First-principles data

With r2SCAN+rVV10, we obtain for a surface Rh atom (bonded to 9 Rh, and to Hf of the adsorbate; level with the adsorbate-free surface's top heavy atom) beside the adsorbed product of the step HfCl4 → HfCl3* + Cl* on bare (111)-oriented rhodium surface (areal coverage of 1.01 per square nanometer) (remark: the product may have lower forms) a min. Rh-Rh bond distance of 2.61 Å, a largest bonded Rh–Rh distance of 2.76 Å and a substrate–adsorbate bond distance d(Rh–Hf) of 2.46 Å.